First-principles data

| formula | space group | observed | method | result |
|---|---|---|---|---|
| Zn₂AlAsSe₂ | Cmc2₁, #36 | - | r2SCAN+rVV10 | density 4.79 g/cm³; energy above competing phases 15 meV/atom; cohesive energy 3.34 eV/atom |
| CuVO₂ | C2/m, #12 | - | r2SCAN+U | density 5.38 g/cm³; energy above competing phases 49 meV/atom |
| LaCuZnP2 | P3m1 | - | r2SCAN meta-GGA | density 5.66 g/cm³; energy above competing phases -32 meV/atom; cohesive energy 4.13 eV/atom |
| CuTe2 | P-3m1 | - | r2SCAN+D4 | density 7.58 g/cm³; energy above competing phases 46 meV/atom; states at Fermi level 0.50 per eV per atom |
| IrTe₄ | P2/m, #10 | - | vdW-DF-cx | density 8.49 g/cm³; states at Fermi level 0.336 per eV per atom |
| Be₆SiO₈ | Pnma, #62 | - | r2SCAN meta-GGA | density 3.06 g/cm³; energy above competing phases 47 meV/atom; cohesive energy 6.29 eV/atom |
| CaMnO₃ | Pnma, #62 | - | r2SCAN+U | density 4.61 g/cm³; energy above competing phases 12 meV/atom |
| Hf₂Se | P6₃/mmc, #194 | - | r2SCAN meta-GGA | density 11.56 g/cm³; energy above competing phases -43 meV/atom; cohesive energy 6.02 eV/atom; states at Fermi level 0.35 per eV per atom |
| AlWSi2ON4F | R3m | - | r2SCAN meta-GGA | density 5.58 g/cm³; energy above competing phases 70 meV/atom; cohesive energy 6.15 eV/atom |
| Cs5Ta4ReOF28 | P1 | - | r2SCAN+rVV10 | density 5.12 g/cm³; energy above competing phases 38 meV/atom; cohesive energy 5.22 eV/atom |
| WAl2C2 | P-6m2 | - | HSE06 hybrid DFT | density 7.56 g/cm³; energy above competing phases 120 meV/atom |
| Ta₂WFe | Fm3̄m, #225 | - | r2SCAN meta-GGA | density 15.96 g/cm³; energy above competing phases 87 meV/atom; cohesive energy 7.15 eV/atom; states at Fermi level 0.58 per eV per atom |
| CaInO | P4/mmm, #123 | - | r2SCAN meta-GGA | density 5.03 g/cm³; energy above competing phases 128 meV/atom; cohesive energy 4.46 eV/atom; states at Fermi level 0.20 per eV per atom |
| Sr2YN2 | R-3m | - | r2SCAN meta-GGA | density 4.31 g/cm³; energy above competing phases 63 meV/atom; cohesive energy 4.59 eV/atom; states at Fermi level 0.15 per eV per atom |
| LaYNi₄As₄ | P4/mmm, #123 | - | r2SCAN meta-GGA | density 7.58 g/cm³; energy above competing phases 52 meV/atom; cohesive energy 4.68 eV/atom; states at Fermi level 0.45 per eV per atom |
| PdVB₅P₆O₂₆ | P2, #3 | - | r2SCAN meta-GGA | density 3.00 g/cm³; energy above competing phases 47 meV/atom; cohesive energy 5.76 eV/atom |
| Li5Be2B2 | P-3m1 | - | r2SCAN meta-GGA | density 1.33 g/cm³; cohesive energy 2.96 eV/atom; states at Fermi level 0.124 per eV per atom |
| BaMgThTiO₆ | Pc, #7 | - | r2SCAN meta-GGA | density 7.06 g/cm³; energy above competing phases 110 meV/atom; cohesive energy 6.59 eV/atom |
| CuCdBS₃ | Cc, #9 | - | r2SCAN+rVV10 | density 4.49 g/cm³; energy above competing phases 71 meV/atom; cohesive energy 3.98 eV/atom |
| CaNpO4 | Cmmm | - | r2SCAN+U | density 6.48 g/cm³; energy above competing phases 25 meV/atom |
| ordered SnTe₀.₅Se₀.₅ | P2₁/m, #11 | - | r2SCAN+rVV10 | density 6.18 g/cm³; energy above competing phases 19 meV/atom; cohesive energy 3.40 eV/atom |
| FrPaO₃ | Fd3̄m, #227 | - | r2SCAN meta-GGA | density 8.15 g/cm³ |
| NF₃·3HF | R3̄, #148 | - | r2SCAN+rVV10 | density 1.96 g/cm³; energy above competing phases 18 meV/atom; cohesive energy 2.93 eV/atom |
| Heusler Co₂FeSn | - | - | OFR2 | density 9.32 g/cm³; states at Fermi level 0.48 per eV per atom |
| RuC | F-43m | - | r2SCAN+rVV10 | density 8.12 g/cm³; cohesive energy 6.82 eV/atom |
| Hg₂ZnTe₃ | Cc, #9 | - | r2SCAN meta-GGA | density 7.14 g/cm³; energy above competing phases 6 meV/atom; cohesive energy 1.85 eV/atom |
| ZnSnTeO₆ | P4₂nm, #102 | - | r2SCAN meta-GGA | density 6.60 g/cm³; energy above competing phases -22 meV/atom; cohesive energy 4.14 eV/atom |
| Al2Si7C7N2 | P3m1 | - | r2SCAN meta-GGA | density 3.23 g/cm³; energy above competing phases 27 meV/atom; cohesive energy 6.28 eV/atom |
| Ta₉B₈ | I4̄m2, #119 | - | r2SCAN meta-GGA | density 14.37 g/cm³; energy above competing phases 22 meV/atom; cohesive energy 7.95 eV/atom; states at Fermi level 0.20 per eV per atom |
| HgS | Pnma | HgS (phase not stated): density = 7.73 g/cm³, cohesive energy = 398.3 kJ/mol (enthalpy of atomisation at 298.15 K) | r2SCAN meta-GGA | density 7.46 g/cm³; energy above competing phases 21 meV/atom; cohesive energy 1.93 eV/atom |
| Hf₇GaO | P3m1, #156 | - | r2SCAN meta-GGA | density 12.83 g/cm³; energy above competing phases 134 meV/atom; cohesive energy 6.27 eV/atom; states at Fermi level 0.60 per eV per atom |
| Ti₂NbO₆ | C2/m, #12 | - | r2SCAN+U | density 4.82 g/cm³; energy above competing phases 25 meV/atom; states at Fermi level 0.19 per eV per atom |